Relaxed structures from a DFT study of Pb on Ge's site at the 90° Shockley partial in Ge (Fd-3m)

They can include metastable forms and reference structures, such as a clean host or a free molecule. Learned potentials proposed many of the starting structures, and made any amorphous part.

The defect in the dipole's cell (Ge575Pb), relaxed in r2SCAN:
576
Lattice="19.6782 -19.7375 0.0104 21.9969 19.7375 -0.0297 0 0 16.0607" pbc="T T T"
Ge 20.51 -16.854 0.015
Ge 22.79 -16.015 0.013
Ge 15.742 -13.561 0.011
Ge 22.697 -13.558 0.009
Ge 18.06 -12.732 0.014
Ge 24.975 -12.692 0.007
Ge 11.006 -10.298 0.014
Ge 18.025 -10.265 0.009
Ge 24.947 -10.25 0.004
Ge 20.347 -9.447 0.008
Ge 20.377 -6.984 0.008
Ge 27.268 -6.995 -0.005
Ge 15.732 -6.158 0.002
Ge 22.701 -6.161 0.004
Ge 29.575 -6.197 0.018
Ge 8.611 -6.143 0.008
Ge 29.61 -3.753 0.027
Ge 36.336 -3.817 -0.012
Ge 15.834 -3.689 0.002
Ge 22.805 -3.7 0.005
Ge 3.829 -2.874 0.02
Ge 18.207 -2.879 0.002
Ge 25.137 -2.875 -0.004
Ge 18.52 -0.427 0.009
Ge 1.131 0.417 0.032
Ge 20.854 0.417 -0.011
Ge 28.143 2.822 -0.015
Ge 35.57 2.818 0.013
Ge 7.672 2.918 -0.005
Ge 21.143 2.87 0.001
Ge 14.354 3.018 0.016
Ge 23.487 3.703 0
Ge 37.86 3.708 0.008
Ge 16.656 3.762 0.003
Ge 30.625 6.124 0.036
Ge 16.718 6.198 0.006
Ge 23.602 6.165 -0.001
Ge 32.997 6.93 -0.013
Ge 19.023 7.004 -0.001
Ge 25.943 6.979 0.002
Ge 25.978 9.448 -0.003
Ge 12.158 9.455 -0.013
Ge 19.047 9.451 0.002
Ge 14.459 10.248 0.024
Ge 21.349 10.281 -0.007
Ge 28.311 10.267 0.009
Ge 21.315 12.738 -0.009
Ge 28.287 12.744 -0.006
Ge 16.726 13.491 -0.011
Ge 23.619 13.566 -0.012
Ge 23.524 16.026 -0.013
Ge 18.902 16.83 -0.013
Ge 3.496 -0.411 0.082
Ge 7.95 0.45 0.071
Ge 14.436 12.679 0.058
Ge 31.926 -3.024 0.173
Ge 30.5 3.645 0.167
Ge 13.923 0.64 0.275
Ge 32.494 -0.697 0.715
Ge 11.603 0.648 1.304
Ge 34.805 -0.651 1.734
Ge 11.04 3 1.84
Ge 12.197 -6.081 1.942
Ge 12.233 -3.576 1.874
Ge 24.334 0.407 1.94
Ge 8.716 7.068 1.937
Ge 17.069 -16.854 2.031
Ge 19.357 -16.011 2.029
Ge 19.24 -13.554 2.018
Ge 26.125 -13.525 1.999
Ge 14.507 -12.795 2.015
Ge 21.541 -12.728 2.015
Ge 14.502 -10.298 2.008
Ge 21.505 -10.271 2.012
Ge 28.376 -10.249 1.983
Ge 16.841 -9.462 2.018
Ge 30.69 -9.497 2.003
Ge 9.837 -9.435 2.024
Ge 23.808 -9.437 2.013
Ge 30.684 -7.08 2.011
Ge 16.875 -6.983 2.021
Ge 23.836 -6.985 2.011
Ge 9.844 -6.925 2.011
Ge 19.221 -6.17 2.017
Ge 26.145 -6.168 2.004
Ge 5.033 -3.684 2.034
Ge 19.327 -3.702 2.021
Ge 26.237 -3.714 2.006
Ge 35.231 -3.039 2.013
Ge 21.676 -2.875 2.01
Ge 28.55 -2.913 2.043
Ge 7.355 -2.825 2.042
Ge 14.678 -2.817 1.987
Ge 28.805 -0.45 1.961
Ge 21.963 -0.42 1.991
Ge 17.49 0.422 2.039
Ge 39.377 0.418 1.991
Ge 4.267 2.889 2.014
Ge 17.712 2.879 2.015
Ge 24.625 2.863 2.006
Ge 34.17 3.531 1.987
Ge 20.032 3.704 2.011
Ge 27.005 3.653 2.011
Ge 6.51 3.77 1.98
Ge 13.268 3.897 1.997
Ge 27.117 6.135 2.001
Ge 34.161 6.053 1.99
Ge 20.141 6.161 2.007
Ge 13.296 6.301 2.011
Ge 15.606 7.031 2.014
Ge 22.459 6.995 2.005
Ge 29.497 9.449 2.024
Ge 15.611 9.457 2.027
Ge 22.496 9.457 2.004
Ge 17.904 10.273 2.011
Ge 24.817 10.284 2.002
Ge 17.869 12.715 2.011
Ge 24.794 12.75 2
Ge 20.153 13.553 2.001
Ge 27.113 13.585 2.002
Ge 20.056 16.003 1.994
Ge 22.333 16.847 1.993
Ge 22.023 19.309 2.005
Ge 32.978 -6.304 2.111
Ge 15.176 -0.386 2.085
Ge 4.671 0.437 2.088
Ge 31.698 2.765 2.137
Ge 29.474 6.953 2.053
Ge 32.968 -3.887 2.175
Ge 7.084 -0.354 2.196
Ge 31.101 0.35 2.411
Ge 11.739 -0.357 3.607
Ge 35.765 0.346 3.83
Ge 11.13 -2.765 3.909
Ge 38.18 -0.441 3.937
Ge 27.663 0.382 3.94
Ge 9.887 3.855 3.861
Ge 9.872 6.277 3.921
Ge 20.523 -16.848 4.035
Ge 22.799 -16.007 4.034
Ge 15.728 -13.585 4.018
Ge 22.694 -13.556 4.024
Ge 18.049 -12.75 4.022
Ge 24.98 -12.725 4.017
Ge 11.004 -10.304 4.026
Ge 18.022 -10.283 4.02
Ge 24.94 -10.282 4.015
Ge 20.344 -9.459 4.019
Ge 27.233 -9.464 3.998
Ge 13.334 -9.43 4.007
Ge 20.377 -6.998 4.019
Ge 27.235 -7.037 4.01
Ge 13.35 -6.924 3.984
Ge 29.546 -6.308 4.014
Ge 22.697 -6.166 4.017
Ge 8.681 -6.053 4.03
Ge 15.713 -6.131 4.026
Ge 29.573 -3.902 4.027
Ge 36.341 -3.782 4.049
Ge 22.801 -3.709 4.013
Ge 15.787 -3.65 4.034
Ge 8.67 -3.532 4.023
Ge 3.8 -2.882 4.03
Ge 18.182 -2.865 4.029
Ge 25.124 -2.884 4.009
Ge 3.478 -0.419 4.037
Ge 25.348 -0.427 3.985
Ge 1.153 0.427 4.013
Ge 20.869 0.415 4.035
Ge 28.153 2.815 4.036
Ge 35.486 2.819 3.971
Ge 14.287 2.906 3.981
Ge 21.148 2.87 4.019
Ge 7.623 3.018 4.013
Ge 16.598 3.708 4.017
Ge 23.49 3.701 4.011
Ge 37.811 3.683 3.985
Ge 16.694 6.161 4.02
Ge 23.612 6.169 4.008
Ge 32.995 6.922 4.009
Ge 19.003 6.98 4.013
Ge 25.957 6.987 4.004
Ge 12.159 7.07 4.015
Ge 19.035 9.431 4.013
Ge 12.153 9.488 4.023
Ge 25.996 9.467 4.005
Ge 14.469 10.234 4.046
Ge 21.337 10.27 4.012
Ge 28.332 10.311 4.019
Ge 21.306 12.727 4.009
Ge 28.333 12.804 4.008
Ge 16.722 13.514 4.029
Ge 23.607 13.556 4.005
Ge 23.504 16.013 4
Ge 18.904 16.844 4
Ge 18.497 -0.412 4.087
Ge 14.032 0.444 4.063
Ge 30.639 6.082 4.079
Ge 14.455 12.652 4.084
Ge 31.804 -3.01 4.183
Ge 30.603 3.573 4.163
Ge 8.05 0.629 4.299
Ge 31.24 -0.655 4.717
Ge 10.359 0.64 5.342
Ge 28.919 -0.644 5.749
Ge 39.352 0.409 5.943
Ge 10.919 2.982 5.87
Ge 17.018 -16.864 6.03
Ge 19.322 -16.027 6.035
Ge 19.225 -13.567 6.033
Ge 26.125 -13.508 6.039
Ge 14.552 -12.744 6.026
Ge 21.53 -12.741 6.032
Ge 14.526 -10.264 6.012
Ge 21.493 -10.284 6.03
Ge 28.386 -10.257 6.001
Ge 23.797 -9.456 6.022
Ge 30.685 -9.462 6.038
Ge 9.835 -9.443 6.035
Ge 16.859 -9.448 6.025
Ge 16.89 -6.978 6.022
Ge 23.817 -7.009 6.025
Ge 30.681 -7.041 6.046
Ge 9.842 -6.937 6.033
Ge 19.232 -6.167 6.024
Ge 26.123 -6.203 6.018
Ge 12.191 -6.091 6.009
Ge 26.183 -3.767 6.021
Ge 5.014 -3.701 6.027
Ge 19.341 -3.706 6.024
Ge 12.22 -3.588 5.984
Ge 28.487 -3.023 6.008
Ge 21.689 -2.875 6.023
Ge 35.173 -2.925 6.03
Ge 7.318 -2.82 6.019
Ge 34.895 -0.455 5.955
Ge 21.983 -0.422 6.034
Ge 24.317 0.423 6.015
Ge 4.279 2.902 6.027
Ge 17.692 2.87 6.028
Ge 24.623 2.876 6.021
Ge 13.229 3.741 5.998
Ge 20.018 3.696 6.019
Ge 26.996 3.687 6.019
Ge 34.315 3.661 6.02
Ge 6.526 3.795 6.042
Ge 34.229 6.139 6.011
Ge 13.265 6.186 6.007
Ge 20.135 6.157 6.02
Ge 27.104 6.159 6.02
Ge 8.733 7.048 5.956
Ge 15.572 6.983 6.03
Ge 22.458 6.987 6.015
Ge 15.596 9.42 6.049
Ge 22.494 9.449 6.016
Ge 29.493 9.457 6.027
Ge 17.896 10.242 6.022
Ge 24.815 10.272 6.013
Ge 17.872 12.684 6.02
Ge 24.787 12.739 6.009
Ge 20.149 13.555 6.015
Ge 27.102 13.574 6.01
Ge 20.06 16.013 6.012
Ge 22.34 16.853 6.009
Ge 22.041 19.32 5.982
Ge 32.98 -6.271 6.091
Ge 32.956 -3.848 6.144
Ge 14.632 -2.816 6.067
Ge 6.805 -0.382 6.129
Ge 4.504 0.435 6.068
Ge 17.316 0.426 6.096
Ge 31.989 2.798 6.131
Ge 29.46 6.967 6.05
Ge 14.89 -0.349 6.203
Ge 32.615 0.384 6.433
Ge 10.228 -0.389 7.62
Ge 10.852 -2.801 7.915
Ge 27.948 0.343 7.853
Ge 36.042 0.379 7.928
Ge 9.89 3.842 7.912
Ge 20.516 -16.853 8.039
Ge 22.794 -16.014 8.04
Ge 15.737 -13.565 8.04
Ge 22.698 -13.557 8.038
Ge 18.055 -12.736 8.042
Ge 24.976 -12.69 8.036
Ge 11.006 -10.296 8.044
Ge 18.022 -10.268 8.039
Ge 24.949 -10.248 8.033
Ge 13.344 -9.455 8.023
Ge 20.344 -9.449 8.037
Ge 27.25 -9.431 8.009
Ge 13.377 -6.966 8
Ge 20.375 -6.986 8.038
Ge 27.27 -6.992 8.026
Ge 15.731 -6.16 8.032
Ge 22.7 -6.162 8.034
Ge 29.578 -6.192 8.049
Ge 8.611 -6.141 8.038
Ge 36.325 -3.799 8.013
Ge 8.529 -3.665 8.027
Ge 15.833 -3.69 8.032
Ge 22.805 -3.701 8.035
Ge 18.206 -2.88 8.032
Ge 25.137 -2.877 8.026
Ge 18.518 -0.428 8.039
Ge 25.521 -0.432 7.959
Ge 38.346 -0.436 7.987
Ge 20.852 0.416 8.019
Ge 28.198 2.813 7.981
Ge 35.525 2.818 8.033
Ge 7.674 2.919 8.026
Ge 21.135 2.869 8.026
Ge 14.352 3.018 8.048
Ge 30.616 3.583 8.044
Ge 23.475 3.705 8.02
Ge 37.83 3.706 8.025
Ge 16.654 3.762 8.035
Ge 30.645 6.09 8.039
Ge 16.717 6.197 8.038
Ge 23.6 6.166 8.025
Ge 9.865 6.264 7.966
Ge 32.996 6.934 8.016
Ge 12.163 7.036 8.009
Ge 19.022 7.003 8.029
Ge 25.941 6.982 8.025
Ge 19.047 9.45 8.032
Ge 12.159 9.456 8.017
Ge 25.977 9.451 8.024
Ge 21.348 10.282 8.024
Ge 28.307 10.277 8.03
Ge 21.315 12.739 8.022
Ge 28.285 12.751 8.02
Ge 16.722 13.503 8.016
Ge 23.619 13.568 8.019
Ge 23.525 16.027 8.017
Ge 18.896 16.833 8.016
Ge 29.613 -3.746 8.057
Ge 3.829 -2.872 8.051
Ge 3.497 -0.41 8.112
Ge 1.132 0.417 8.061
Ge 7.951 0.451 8.102
Ge 14.459 10.249 8.053
Ge 14.435 12.68 8.087
Ge 31.924 -2.987 8.186
Ge 13.922 0.64 8.305
Ge 32.487 -0.644 8.715
Ge 11.603 0.649 9.335
Ge 34.799 -0.636 9.758
Ge 12.234 -3.576 9.904
Ge 11.04 3.001 9.872
Ge 17.073 -16.852 10.038
Ge 19.359 -16.01 10.046
Ge 19.241 -13.554 10.046
Ge 26.125 -13.525 10.029
Ge 14.508 -12.793 10.047
Ge 21.542 -12.728 10.044
Ge 14.503 -10.296 10.039
Ge 21.506 -10.271 10.041
Ge 28.376 -10.248 10.013
Ge 16.842 -9.462 10.049
Ge 30.69 -9.496 10.033
Ge 23.808 -9.436 10.042
Ge 30.683 -7.078 10.041
Ge 23.835 -6.985 10.041
Ge 9.844 -6.924 10.041
Ge 19.221 -6.169 10.047
Ge 26.145 -6.168 10.034
Ge 12.198 -6.081 9.972
Ge 26.237 -3.714 10.036
Ge 35.224 -3.027 10.043
Ge 21.676 -2.875 10.04
Ge 14.678 -2.817 10.017
Ge 28.815 -0.451 9.992
Ge 21.964 -0.42 10.02
Ge 24.336 0.407 9.966
Ge 39.376 0.419 10.015
Ge 4.267 2.889 10.044
Ge 17.712 2.878 10.046
Ge 24.626 2.863 10.01
Ge 34.173 3.535 10.032
Ge 20.033 3.704 10.04
Ge 27.005 3.656 9.992
Ge 6.511 3.771 10.01
Ge 13.268 3.897 10.029
Ge 27.116 6.138 10.018
Ge 34.162 6.056 10.019
Ge 20.141 6.16 10.037
Ge 13.296 6.302 10.042
Ge 15.606 7.032 10.045
Ge 22.46 6.995 10.033
Ge 29.474 6.956 10.045
Ge 8.716 7.068 9.967
Ge 22.497 9.457 10.034
Ge 29.498 9.45 10.03
Ge 17.904 10.274 10.038
Ge 24.817 10.284 10.031
Ge 17.868 12.715 10.035
Ge 24.794 12.75 10.03
Ge 20.153 13.554 10.03
Ge 27.114 13.585 10.032
Ge 20.056 16.004 10.021
Ge 22.333 16.847 10.022
Ge 22.022 19.31 10.031
Ge 9.837 -9.434 10.052
Ge 16.876 -6.982 10.052
Ge 32.973 -6.292 10.132
Ge 5.033 -3.684 10.064
Ge 19.327 -3.702 10.051
Ge 28.551 -2.913 10.075
Ge 7.356 -2.825 10.073
Ge 15.176 -0.386 10.115
Ge 4.671 0.437 10.118
Ge 17.49 0.422 10.069
Ge 31.699 2.764 10.107
Ge 15.611 9.458 10.057
Ge 32.96 -3.872 10.187
Ge 7.085 -0.354 10.227
Ge 31.11 0.352 10.455
Ge 11.739 -0.357 11.638
Ge 11.13 -2.765 11.94
Ge 35.772 0.346 11.861
Ge 9.886 3.855 11.892
Ge 15.736 -13.579 12.048
Ge 24.978 -12.727 12.047
Ge 24.938 -10.285 12.045
Ge 20.347 -9.457 12.049
Ge 27.23 -9.468 12.029
Ge 13.335 -9.426 12.037
Ge 20.379 -6.995 12.049
Ge 27.23 -7.043 12.041
Ge 13.351 -6.921 12.014
Ge 29.539 -6.316 12.046
Ge 22.699 -6.164 12.047
Ge 22.803 -3.707 12.043
Ge 25.125 -2.883 12.039
Ge 25.349 -0.425 12.014
Ge 38.184 -0.441 11.964
Ge 1.151 0.426 12.041
Ge 27.664 0.382 11.965
Ge 28.093 2.826 12.032
Ge 35.541 2.825 11.984
Ge 14.29 2.906 12.012
Ge 21.156 2.871 12.044
Ge 7.621 3.017 12.045
Ge 30.48 3.645 12.025
Ge 16.601 3.709 12.049
Ge 23.503 3.7 12.03
Ge 37.849 3.689 12
Ge 23.615 6.168 12.034
Ge 9.871 6.278 11.952
Ge 32.997 6.922 12.037
Ge 19.005 6.98 12.043
Ge 25.958 6.985 12.027
Ge 12.158 7.071 12.046
Ge 19.036 9.431 12.041
Ge 25.998 9.465 12.032
Ge 21.338 10.269 12.042
Ge 28.337 10.301 12.04
Ge 21.306 12.727 12.039
Ge 28.335 12.796 12.034
Ge 23.607 13.555 12.035
Ge 23.504 16.012 12.029
Ge 18.907 16.844 12.028
Ge 20.519 -16.849 12.059
Ge 22.796 -16.008 12.061
Ge 22.692 -13.558 12.053
Ge 18.055 -12.745 12.051
Ge 11.005 -10.303 12.056
Ge 18.026 -10.279 12.05
Ge 8.682 -6.055 12.06
Ge 15.714 -6.129 12.057
Ge 29.564 -3.913 12.059
Ge 36.346 -3.791 12.067
Ge 15.789 -3.648 12.064
Ge 8.67 -3.533 12.053
Ge 3.8 -2.884 12.061
Ge 18.184 -2.863 12.06
Ge 3.477 -0.421 12.067
Ge 18.499 -0.411 12.116
Ge 14.033 0.445 12.094
Ge 20.871 0.416 12.063
Ge 30.618 6.124 12.079
Ge 16.696 6.162 12.051
Ge 12.152 9.489 12.053
Ge 14.466 10.24 12.073
Ge 14.45 12.661 12.108
Ge 16.724 13.508 12.052
Ge 31.797 -3.035 12.202
Ge 8.049 0.629 12.33
Ge 31.251 -0.69 12.749
Ge 10.358 0.64 13.372
Ge 28.925 -0.633 13.781
Ge 10.919 2.981 13.901
Ge 28.384 -10.259 14.031
Ge 14.541 -10.242 14.043
Ge 26.123 -6.202 14.049
Ge 12.191 -6.091 14.039
Ge 12.22 -3.588 14.015
Ge 28.489 -3.015 14.039
Ge 7.317 -2.822 14.049
Ge 34.944 -0.503 13.985
Ge 24.318 0.424 14.043
Ge 39.353 0.408 13.974
Ge 13.229 3.741 14.028
Ge 20.03 3.696 14.049
Ge 26.989 3.696 14.05
Ge 34.481 3.715 14.04
Ge 13.265 6.186 14.037
Ge 20.139 6.157 14.05
Ge 27.098 6.164 14.05
Ge 34.26 6.17 14.04
Ge 8.732 7.047 13.987
Ge 22.463 6.984 14.045
Ge 22.497 9.446 14.046
Ge 24.818 10.268 14.043
Ge 17.872 12.682 14.047
Ge 24.788 12.735 14.04
Ge 20.149 13.553 14.044
Ge 27.106 13.565 14.04
Ge 20.061 16.011 14.041
Ge 22.341 16.852 14.039
Ge 22.041 19.319 14.013
Ge 17.028 -16.864 14.061
Ge 19.329 -16.027 14.066
Ge 19.227 -13.566 14.064
Ge 26.123 -13.509 14.069
Ge 14.574 -12.713 14.056
Ge 21.531 -12.74 14.062
Ge 21.494 -10.283 14.06
Ge 23.797 -9.456 14.053
Ge 30.684 -9.463 14.069
Ge 9.835 -9.444 14.066
Ge 16.871 -9.434 14.055
Ge 16.897 -6.968 14.052
Ge 23.818 -7.007 14.056
Ge 30.681 -7.043 14.077
Ge 9.843 -6.938 14.063
Ge 32.981 -6.27 14.121
Ge 19.238 -6.161 14.055
Ge 26.186 -3.764 14.052
Ge 5.015 -3.707 14.058
Ge 19.345 -3.701 14.054
Ge 35.195 -2.959 14.059
Ge 21.692 -2.871 14.053
Ge 14.633 -2.815 14.098
Ge 21.984 -0.42 14.064
Ge 4.501 0.434 14.098
Ge 17.318 0.427 14.126
Pb 31.962 2.81 14.142
Ge 4.272 2.901 14.058
Ge 17.7 2.871 14.059
Ge 24.622 2.878 14.051
Ge 6.521 3.794 14.073
Ge 15.572 6.986 14.059
Ge 29.453 6.968 14.081
Ge 15.594 9.425 14.076
Ge 29.493 9.456 14.058
Ge 17.896 10.241 14.051
Ge 32.96 -3.849 14.173
Ge 6.803 -0.384 14.159
Ge 14.892 -0.348 14.233
Ge 32.671 0.231 14.485
Ge 10.228 -0.39 15.65
Ge 10.851 -2.802 15.946
Ge 27.94 0.348 15.887
Ge 9.888 3.842 15.942
Ge 27.248 -9.434 16.039
Ge 13.377 -6.964 16.031
Ge 25.516 -0.43 15.99
Ge 38.353 -0.44 16.022
Ge 36.05 0.37 15.964
Ge 9.864 6.263 15.996
Ge 12.162 7.035 16.039
Ge 13.345 -9.453 16.053
Ge 8.528 -3.667 16.058
